First-principles data

| Compound | Space group | Case | Functional | Remark | Result |
|---|---|---|---|---|---|
| HfN | #225 | in tension along [110], other stresses relaxed | DFT (r2SCAN) | - | transverse strain (along [001], at 15% tensile strain) -2.3 %; transverse strain (along [001], at 17.5% tensile strain) -2.8 % |
| Al3Sc | #221 | L12 structure, under a constant hydrostatic tension of 2 GPa, in tension along [111], other stresses relaxed, stress and strain counted from the hydrostatic state | DFT (r2SCAN) | - | transverse strain (along [1-10], at 15% tensile strain) -1.3 %; transverse strain (along [1-10], at 17.5% tensile strain) -1.4 %; transverse strain (along [1-10], at 20% tensile strain) -1.5 %; transverse strain (along [1-10], at 22.5% tensile strain) -1.6 % |
| Ru | #194 | ordered alloy with Ni substituting for 1 of 16 Ru atoms, neutral Ru15Ni cell of symmetry P-6m2, in tension along [0001], other stresses relaxed | DFT (r2SCAN) | run without spin, though a magnetic state lies lower at the highest stress | transverse strain (perpendicular to the load and to [2-1-10], at 1% tensile strain) -0.2 %; transverse strain (perpendicular to the load and to [2-1-10], at 2.5% tensile strain) -0.6 %; transverse strain (perpendicular to the load and to [2-1-10], at 5% tensile strain) -1.0 %; transverse strain (perpendicular to the load and to [2-1-10], at 7.5% tensile strain) -1.4 %; transverse strain (perpendicular to the load and to [2-1-10], at 8.8% tensile strain) -1.6 %; transverse strain (perpendicular to the load and to [2-1-10], at 10% tensile strain) -1.9 % |
| SnO2 | P42/mnm | rutile-type structure, in tension along [001], other stresses relaxed | DFT (r2SCAN) | - | transverse strain (along [100], at 15% tensile strain) -4.6 %; transverse strain (along [100], at 17.5% tensile strain) -5.2 %; transverse strain (along [100], at 20% tensile strain) -5.8 % |
| Cu | #225 | ordered alloy with S substituting for 1 of 16 Cu atoms, neutral Cu15S cell of symmetry Im-3m, in tension along [110], other stresses relaxed | DFT (r2SCAN) | - | transverse strain (perpendicular to the load and to [001], at 10% tensile strain) 2.4 % |
| Mo3Al | #223 | Cr3Si-type structure, in tension along [100], other stresses relaxed | DFT (r2SCAN) | - | transverse strain (along [010], at 1% tensile strain) -0.2 %; transverse strain (along [010], at 2.5% tensile strain) -0.5 %; transverse strain (along [010], at 5% tensile strain) -1.0 %; transverse strain (along [010], at 7.5% tensile strain) -1.4 %; transverse strain (along [010], at 10% tensile strain) -1.8 %; transverse strain (along [010], at 12.5% tensile strain) -2.2 % |
| Pt | #225 | in tension along [100], other stresses relaxed | DFT (r2SCAN) | a lower, probably false magnetic state was set aside | transverse strain (along [010], at 1% tensile strain) -0.4 %; transverse strain (along [010], at 2.5% tensile strain) -1.0 %; transverse strain (along [010], at 5% tensile strain) -1.9 % |
| W | #229 | ordered alloy with Ca substituting for 1 of 16 W atoms, neutral W15Ca cell of symmetry Pm-3m, in tension along [100], other stresses relaxed | DFT (r2SCAN) | - | transverse strain (perpendicular to the load and to [010], at 15% tensile strain) -4.3 %; transverse strain (perpendicular to the load and to [010], at 17.5% tensile strain) -5.1 % |
| Ag | #225 | in tension along [211], other stresses relaxed | DFT (r2SCAN) | past the first instability in r2SCAN | transverse strain (perpendicular to the load and to [01-1], at 10% tensile strain) -3.5 %; transverse strain (perpendicular to the load and to [01-1], at 12.5% tensile strain) -4.6 %; transverse strain (perpendicular to the load and to [01-1], at 15% tensile strain) -5.7 %; transverse strain (perpendicular to the load and to [01-1], at 17.5% tensile strain) -6.9 %; transverse strain (perpendicular to the load and to [01-1], at 20% tensile strain) -8.2 % |
| Mo | Im-3m | ordered alloy with W on 1 of 16 Mo sites, neutral Mo15W cell of symmetry Pm-3m, in tension along [100], other stresses relaxed | DFT (r2SCAN) | - | transverse strain (perpendicular to the load and to [010], at 1% tensile strain) -0.2 %; transverse strain (perpendicular to the load and to [010], at 2.5% tensile strain) -0.6 %; transverse strain (perpendicular to the load and to [010], at 5% tensile strain) -1.2 %; transverse strain (perpendicular to the load and to [010], at 7.5% tensile strain) -1.8 %; transverse strain (perpendicular to the load and to [010], at 10% tensile strain) -2.4 %; transverse strain (perpendicular to the load and to [010], at 12.5% tensile strain) -3.2 % |
| V2AlC | P63/mmc | MAX-phase structure, in tension along [10-10], other stresses relaxed | DFT (r2SCAN) | - | transverse strain (along [-12-10], at 30% tensile strain) -2.0 %; transverse strain (along [-12-10], at 32.5% tensile strain) -2.1 % |
| Ru2Al3 | #139 | Os2Al3-type structure, in tension along [110], other stresses relaxed | DFT (r2SCAN) | past the first instability in r2SCAN | transverse strain (perpendicular to the load and to [001], at 10% tensile strain) -1.6 %; transverse strain (perpendicular to the load and to [001], at 12.5% tensile strain) -2.0 %; transverse strain (perpendicular to the load and to [001], at 15% tensile strain) -2.4 %; transverse strain (perpendicular to the load and to [001], at 17.5% tensile strain) -2.7 %; transverse strain (perpendicular to the load and to [001], at 20% tensile strain) -3.0 %; transverse strain (perpendicular to the load and to [001], at 22.5% tensile strain) -3.2 % |
| InP | F-43m | ordered alloy with Y on 1 of 8 In sites, neutral In7YP8 cell of symmetry F-43m, in tension along [111], other stresses relaxed | DFT (r2SCAN) | - | transverse strain (along [1-10], at 15% tensile strain) -2.8 %; transverse strain (along [1-10], at 15.8% tensile strain) -2.8 %; transverse strain (along [1-10], at 16.2% tensile strain) -2.8 %; transverse strain (along [1-10], at 16.9% tensile strain) -2.8 %; transverse strain (along [1-10], at 17.5% tensile strain) -2.8 % |
| PtAl2 | #225 | fluorite-type structure, under a constant hydrostatic tension of 2 GPa, in tension along [111], other stresses relaxed, stress and strain counted from the hydrostatic state | DFT (r2SCAN) | past the first instability in r2SCAN | transverse strain (perpendicular to the load and to [1-10], at 32.5% tensile strain) -8.4 %; transverse strain (perpendicular to the load and to [1-10], at 35% tensile strain) -8.6 % |
| CoAl | #221 | under a constant hydrostatic pressure of 8 GPa, in tension along [111], other stresses relaxed, stress and strain counted from the hydrostatic state | DFT (r2SCAN) | run without spin, though a magnetic state lies lower at the highest stress | transverse strain (along [1-10], at 1% tensile strain) -0.2 %; transverse strain (along [1-10], at 2.5% tensile strain) -0.5 %; transverse strain (along [1-10], at 5% tensile strain) -0.9 %; transverse strain (along [1-10], at 7.5% tensile strain) -1.4 %; transverse strain (along [1-10], at 10% tensile strain) -1.9 %; transverse strain (along [1-10], at 12.5% tensile strain) -2.4 % |
| WC | #187 | WC-type structure, in tension along [0001], other stresses relaxed | DFT (r2SCAN) | - | transverse strain (along [2-1-10], at 1% tensile strain) -0.2 %; transverse strain (along [2-1-10], at 2.5% tensile strain) -0.4 %; transverse strain (along [2-1-10], at 5% tensile strain) -0.8 %; transverse strain (along [2-1-10], at 7.5% tensile strain) -1.1 %; transverse strain (along [2-1-10], at 10% tensile strain) -1.5 %; transverse strain (along [2-1-10], at 12.5% tensile strain) -1.8 % |
| TiSi2 | #63 | C49 structure, axes a < c < b, in tension along [100], other stresses relaxed | DFT (r2SCAN) | past the first instability in r2SCAN | transverse strain (along [010], at 15% tensile strain) -3.2 %; transverse strain (along [010], at 17.5% tensile strain) -4.4 %; transverse strain (along [010], at 20% tensile strain) -5.6 %; transverse strain (along [010], at 22.5% tensile strain) -7.1 % |
| W5Si3 | I4/mcm | W5Si3-type structure, in tension along [110], other stresses relaxed | DFT (r2SCAN) | past the first instability in r2SCAN | transverse strain (perpendicular to the load and to [001], at 12.5% tensile strain) -3.4 %; transverse strain (perpendicular to the load and to [001], at 15% tensile strain) -4.0 %; transverse strain (perpendicular to the load and to [001], at 17.5% tensile strain) -4.6 %; transverse strain (perpendicular to the load and to [001], at 20% tensile strain) -5.3 % |
| Si2N2O | Cmc21 | sinoite structure, axes c < b < a, in tension along [001], other stresses relaxed | DFT (r2SCAN) | - | transverse strain (along [100], at 15% tensile strain) -3.3 %; transverse strain (along [100], at 17.5% tensile strain) -4.3 %; transverse strain (along [100], at 20% tensile strain) -5.0 %; transverse strain (along [100], at 22.5% tensile strain) -6.1 %; transverse strain (along [100], at 25% tensile strain) -6.7 % |
| Co | Fm-3m | in tension along [110], other stresses relaxed | DFT (PBEsol) | past the first instability in PBEsol | transverse strain (along [001], at 6.2% tensile strain) -4.5 %; transverse strain (along [001], at 7.5% tensile strain) -5.6 %; transverse strain (along [001], at 8.6% tensile strain) -6.8 %; transverse strain (along [001], at 10% tensile strain) -8.3 %; transverse strain (along [001], at 12.5% tensile strain) -11.8 % |
| Ti5Si3 | #193 | Mn5Si3-type structure, in tension along [10-10], other stresses relaxed | DFT (r2SCAN) | past the first instability in r2SCAN | transverse strain (perpendicular to the load and to [-12-10], at 20% tensile strain) -2.4 %; transverse strain (perpendicular to the load and to [-12-10], at 22.5% tensile strain) -2.8 %; transverse strain (perpendicular to the load and to [-12-10], at 25% tensile strain) -3.2 %; transverse strain (perpendicular to the load and to [-12-10], at 27.5% tensile strain) -3.6 %; transverse strain (perpendicular to the load and to [-12-10], at 30% tensile strain) -5.1 % |